Calculated properties

gas-phase conversion of SiClI₂CH₃ to SiClI₃ via protonolysis by HI with release of CH₄
functional: ωB97M-V//ωB97X-D3(BJ)
reaction enthalpy at 298 K: -51.9 kJ/mol
Gibbs energy of reaction at 100 °C and 1 bar: -44.6 kJ/mol
Gibbs energy of reaction at 200 °C and 1 bar: -41.9 kJ/mol
Gibbs energy of reaction at 300 °C and 1 bar: -39.0 kJ/mol
Gibbs energy of reaction at 400 °C and 1 bar: -35.8 kJ/mol

the gas-phase abstraction Ru(CH2CHCHCH2)(PhEt) + O → Ru(cyclo[C(CHCH3)CHCHCHCHCH])(CH2CHCHCH2) + OH, PhEt: ethylbenzene
functional: r2SCAN-D4//ωB97X-D3(BJ)
remark: the same calculation in ωB97M-V missed its lab check on transition metals' reaction enthalpies
reaction enthalpy at 298 K: -85.5 kJ/mol

gas-phase protolysis TaH2Cp2(OH) + H2O → TaHCp2(OH)2 + H2
functional: PBE0-D3(BJ)//ωB97X-D3(BJ)
remark: the same calculation in ωB97M-V missed its lab check on transition metals' reaction enthalpies
reaction enthalpy at 298 K: -39.2 kJ/mol

ligand exchange Ta(N(CH₃)₂)5 + SiH₂Cl₂ → Ta(N(CH₃)₂)4Cl + SiH₂ClN(CH₃)₂ in the gas phase
functional: r2SCAN-D4//ωB97X-D3(BJ)
remark: not checked against measurements
reaction enthalpy at 298 K: -75.3 kJ/mol

homogeneous gas reaction SiHCl₃ + Br → SiCl₃ + HBr (abstraction by Br)
functional: PW6B95-D3(BJ)//ωB97X-D3(BJ)
reaction enthalpy at 298 K: 14.4 kJ/mol

vapor-phase protonolysis MeCpPtMe3 + PH₃ → Pt(CH₃)₃(PH₂) + MeCpH, MeCpH: 1-methylcyclopentadiene
functional: PBE0-D3(BJ)//ωB97X-D3(BJ)
remark: the same calculation in ωB97M-V missed its lab check on transition metals' reaction enthalpies; a species has a lower, rearranged form
reaction enthalpy at 298 K: 111.3 kJ/mol

gas-phase ligand exchange Sc(MeCp)3 + Al(CH3)3 → Sc(MeCp)2(CH3) + Al(MeCp)(CH3)2
functional: ωB97M-V//ωB97X-D3(BJ)
remark: not checked against measurements
reaction enthalpy at 298 K: 47.7 kJ/mol
Gibbs energy of reaction at 100 °C and 1 bar: 37.3 kJ/mol
Gibbs energy of reaction at 200 °C and 1 bar: 34.1 kJ/mol
Gibbs energy of reaction at 300 °C and 1 bar: 30.8 kJ/mol
Gibbs energy of reaction at 400 °C and 1 bar: 27.4 kJ/mol

gas-phase ligand exchange MoO2(acac)2 + Al(CH3)3 → MoO2(acac)(CH3) + Al(acac)(CH3)2, acac: acetylacetonate
functional: PW6B95-D3(BJ)//ωB97X-D3(BJ)
remark: not checked against measurements
reaction enthalpy at 298 K: -132.8 kJ/mol

insertion Sn(CH₃)₄(g) + GeH₂(g) → Sn(GeH₂CH₃)(CH₃)₃(g)
functional: CCSD(T)//ωB97X-D3(BJ)
reaction enthalpy at 298 K: -205.4 kJ/mol

Al(CH₃)₂Cl + SiH₂I₂ → Al(CH₃)ClI + SiH₂ICH₃ (gas-phase ligand exchange)
functional: r2SCAN-D4//ωB97X-D3(BJ)
remark: not checked against measurements
reaction enthalpy at 298 K: -72.9 kJ/mol

gas-phase conversion of SiCl₄ to SiCl₃NHN(CH₃)₂ via protonolysis by (CH₃)₂NNH₂ with release of HCl
functional: r2SCAN-D4//ωB97X-D3(BJ)
reaction enthalpy at 298 K: 9.6 kJ/mol

the gas-phase protolysis ScBr3 + (CH3)2NNH2 → Sc(CH3N(CH3)NH)Br2 + HBr
functional: CCSD(T)//ωB97X-D3(BJ)
remark: the same calculation in ωB97M-V missed its lab check on transition metals' reaction enthalpies
reaction enthalpy at 298 K: -1.2 kJ/mol

gas-phase oxidative addition of N₂H₄ to the Rh amidinate Rh(Me-amd)(CO)₂ to give Rh(Me-amd)(NH₂)₂(CO)₂, Me-amd: N,N'-dimethylacetamidinate
functional: PBE0-D3(BJ)//ωB97X-D3(BJ)
remark: the same calculation in ωB97M-V missed its lab check on transition metals' reaction enthalpies
reaction enthalpy at 298 K: 22.1 kJ/mol

insertion TaCl₅(g) + SiHCl(g) → Ta(SiHCl₂)Cl₄(g)
functional: CCSD(T)//ωB97X-D3(BJ)
remark: the same calculation in ωB97M-V missed its lab check on transition metals' reaction enthalpies; an atom bridges the metal and another atom in the product
reaction enthalpy at 298 K: -163.8 kJ/mol

gas-phase oxidative addition Rh(EtCp) + CH4 → RhH(EtCp)(CH3)
functional: CCSD(T)//ωB97X-D3(BJ)
remark: the same calculation in ωB97M-V missed its lab check on transition metals' reaction enthalpies
reaction enthalpy at 298 K: -87.7 kJ/mol

gas-phase conversion of Sn(CH₃O)Cl to Sn(CH₃O)₂ via protonolysis by CH₃OH with release of HCl
functional: CCSD(T)//ωB97X-D3(BJ)
reaction enthalpy at 298 K: 61.6 kJ/mol

gas-phase ligand exchange NiCp(NO) + AlCl3 → NiCl(NO) + AlCpCl2
functional: ωB97M-V//ωB97X-D3(BJ)
remark: not checked against measurements; spin-contaminated
reaction enthalpy at 298 K: 86.9 kJ/mol
Gibbs energy of reaction at 100 °C and 1 bar: 77.4 kJ/mol
Gibbs energy of reaction at 200 °C and 1 bar: 75.1 kJ/mol
Gibbs energy of reaction at 300 °C and 1 bar: 72.8 kJ/mol
Gibbs energy of reaction at 400 °C and 1 bar: 70.5 kJ/mol

the gas-phase insertion InCl3 + GeH2 → In(GeH2Cl)Cl2
functional: CCSD(T)//ωB97X-D3(BJ)
reaction enthalpy at 298 K: -184.6 kJ/mol

gas-phase silylation Ni(dmap)2 + Si2H6 → Ni(SiH3)(dmap) + SiH3OCH(CH2N(CH3)2)(CH3), dmap: 1-dimethylamino-2-propoxide
functional: PBE0-D3(BJ)//ωB97X-D3(BJ)
remark: not checked against measurements
reaction enthalpy at 298 K: 45.1 kJ/mol

gas-phase conversion of IrF₆ to Ir(PH₂)F₅ via protonolysis by PH₃ with release of HF
functional: ωB97M-V//ωB97X-D3(BJ)
remark: this method missed its lab check on transition metals' reaction enthalpies; spin-contaminated; a ground state's spin is unsure; a species has a lower, rearranged form; strong spin-orbit coupling is left out
reaction enthalpy at 298 K: -90.3 kJ/mol
Gibbs energy of reaction at 100 °C and 1 bar: -100.2 kJ/mol
Gibbs energy of reaction at 200 °C and 1 bar: -102.8 kJ/mol
Gibbs energy of reaction at 300 °C and 1 bar: -105.5 kJ/mol
Gibbs energy of reaction at 400 °C and 1 bar: -108.3 kJ/mol

gas-phase conversion of SiCl₂(CH₃)₂ to SiCl₃CH₃ via protonolysis by HCl with release of CH₄
functional: r2SCAN-D4//ωB97X-D3(BJ)
reaction enthalpy at 298 K: -88.8 kJ/mol

WH₂(O)Cl₂ + BH₃ → WH₃(O)Cl + BH₂Cl (gas-phase ligand exchange)
functional: PBE0-D3(BJ)//ωB97X-D3(BJ)
remark: not checked against measurements
reaction enthalpy at 298 K: 1.3 kJ/mol

gas-phase protolysis Ir(acac)(cod) + H₂O₂ → Ir(OOH)(cod) + Hacac, Hacac: acetylacetone (enol), acac: acetylacetonate, cod: 1,5-cyclooctadiene
functional: PBE0-D3(BJ)//ωB97X-D3(BJ)
remark: the same calculation in ωB97M-V missed its lab check on transition metals' reaction enthalpies; a species has a lower, rearranged form; a species is a high-lying singlet, not what would really form
reaction enthalpy at 298 K: 107.0 kJ/mol

gas-phase silylation Rh(EtCp)(cod) + SiH4 → Rh(SiH3)(cod) + EtCpH, EtCpH: 1-ethylcyclopentadiene, cod: 1,5-cyclooctadiene
functional: r2SCAN-D4//ωB97X-D3(BJ)
remark: not checked against measurements
reaction enthalpy at 298 K: 171.8 kJ/mol

IrH(PF₃)₄ + NH₂ → Ir(PF₃)₄ + NH₃ (abstraction, gas phase)
functional: r2SCAN-D4//ωB97X-D3(BJ)
remark: the same calculation in ωB97M-V missed its lab check on transition metals' reaction enthalpies; strong spin-orbit coupling is left out
reaction enthalpy at 298 K: -96.2 kJ/mol

gas-phase abstraction Cu(dmap)2 + OH → Cu(CH₃N(CH₃)CH₂C(CH₃)O)(dmap) + H₂O, dmap: 1-dimethylamino-2-propoxide
functional: PW6B95-D3(BJ)//ωB97X-D3(BJ)
remark: the same calculation in ωB97M-V missed its lab check on transition metals' reaction enthalpies
reaction enthalpy at 298 K: -212.2 kJ/mol

abstraction reaction Cu(dmap)2(g) + H(g) → Cu(CH₃N(CH₃)CH₂C(CH₃)O)(dmap)(g) + H₂(g), dmap: 1-dimethylamino-2-propoxide
functional: r2SCAN-D4//ωB97X-D3(BJ)
remark: the same calculation in ωB97M-V missed its lab check on transition metals' reaction enthalpies
reaction enthalpy at 298 K: -129.7 kJ/mol

insertion RuCl₄(g) + SiH₂(g) → Ru(SiH₂Cl)Cl₃(g)
functional: PW6B95-D3(BJ)//ωB97X-D3(BJ)
remark: the same calculation in ωB97M-V missed its lab check on transition metals' reaction enthalpies; a ground state's spin is unsure
reaction enthalpy at 298 K: -369.2 kJ/mol

the gas-phase silylation MoO2(acac)2 + SiH2Cl2 → MoO2(SiHCl2)(acac) + Hacac, Hacac: acetylacetone (enol), acac: acetylacetonate
functional: PBE0-D3(BJ)//ωB97X-D3(BJ)
remark: not checked against measurements; a species has a lower, rearranged form
reaction enthalpy at 298 K: 67.8 kJ/mol

gas-phase conversion of In(CH₃O)₂F to In(CH₃O)₃ via protonolysis by CH₃OH with release of HF
functional: r2SCAN-D4//ωB97X-D3(BJ)
reaction enthalpy at 298 K: 39.2 kJ/mol

WO₂Cl₂ + Al(C₂H₅)₃ → WO₂(C₂H₅)Cl + Al(C₂H₅)₂Cl (gas-phase ligand exchange)
functional: PW6B95-D3(BJ)//ωB97X-D3(BJ)
remark: not checked against measurements
reaction enthalpy at 298 K: -66.1 kJ/mol

formation of B(CH₃)₂(N(CH₃)₂) and SiH₃CH₃ from B(CH₃)₃ and SiH₃N(CH₃)₂ by gas-phase ligand exchange
functional: PBE0-D3(BJ)//ωB97X-D3(BJ)
remark: not checked against measurements
reaction enthalpy at 298 K: -81.4 kJ/mol